Computed values

With PBEsol, we obtain for the point defect Ge_C (next to 6 Zr) in C2Hf3N4Zr3 in P3m1 (1/6 substitution) an electronic density of states near the Fermi level (within about 0.4 eV) of 0.284 states/eV per atom. Calculations on Ca20InHg11 in Cmm2 with LDA (VWN) yield an electronic density of states near the Fermi level (within about 0.4 eV) of 0.940 states/eV per atom. With r2SCAN, we obtain for the neutral point defect Mo_Ni in Au2MoNi in P4mm (32-atom simulation cell) (remark: doubtful: the cells may differ in a second way, such as a distortion that only some of them made, so their differences needn't come from the stated change) an electronic density of states near the Fermi level (within about 0.4 eV) of 0.613 states/eV per atom. Calculations on the neutral point defect Va_Ta in Rh2Ta in P63/mmc (36-atom simulation cell) with r²SCAN+SOC yield an electronic density of states near the Fermi level (within about 0.4 eV) of 0.553 states/eV per atom. With r²SCAN+D3(BJ)-ATM, we obtain for ordered Si0.5Sn0.5 in I-4m2 an electronic density of states near the Fermi level (within about 0.4 eV) of 0.074 states/eV per atom. With r2SCAN, we obtain for the point defect Sc_Zr in CuGaZr in F-43m (1/8 substitution) an electronic density of states near the Fermi level (within about 0.4 eV) of 0.495 states/eV per atom. With rVV10, we obtain for the neutral point defect Va_S (site 1 of 4) in MoNbS2Se2 in Pm (24-atom simulation cell) an electronic density of states near the Fermi level (within about 0.4 eV) of 0.539 states/eV per atom. Calculations on CoNiCuAl2 in P3m1 with HSE06 yield an electronic density of states near the Fermi level (within about 0.4 eV) of 0.379 states/eV per atom. Calculations on the point defect Cd_Ca in CaMgY2 in P4mm (1/8 substitution) with HSE06 yield an electronic density of states near the Fermi level (within about 0.4 eV) of 1.013 states/eV per atom. With PBEsol, we obtain for GeRh4TiZn2 in P4/mmm an electronic density of states near the Fermi level (within about 0.4 eV) of 0.343 states/eV per atom. With PBEsol, we obtain for the neutral point defect Va_Cu (site 4 of 7) in Cu14GeZn in Amm2 (48-atom simulation cell) an electronic density of states near the Fermi level (within about 0.4 eV) of 0.310 states/eV per atom. Calculations on Ga substituting for Ge (next to 2 Ge, 7 Si, 3 Ti and 2 Zr) in ZrTi3Ge3Si5 in P2 (1 in 9) with r2SCAN yield an electronic density of states near the Fermi level (within about 0.4 eV) of 0.371 states/eV per atom. With r²SCAN+SOC, we obtain for La4PtSeTeS in Imma an electronic density of states near the Fermi level (within about 0.4 eV) of 0.672 states/eV per atom. Calculations on the point defect Mo_Ti (14-fold site) in Sn7Ti10 in P-31m (1/20 substitution) with PBEsol yield an electronic density of states near the Fermi level (within about 0.4 eV) of 0.824 states/eV per atom. Calculations on Cd substituting for In (11-fold site) in CaPtIn5 in P4/mmm (1 in 20) with rev-vdW-DF2 yield an electronic density of states near the Fermi level (within about 0.4 eV) of 0.339 states/eV per atom. With LDA, we obtain for the neutral point defect Va_S (site 3 of 4) in Mo2S8TaV in Imm2 (24-atom simulation cell) an electronic density of states near the Fermi level (within about 0.4 eV) of 0.478 states/eV per atom, a spin polarisation in the vicinity of the Fermi level of -2.20 %, a total spin moment per cell of 1.332 μB and a max. atomic spin moment ms of 0.491 μB.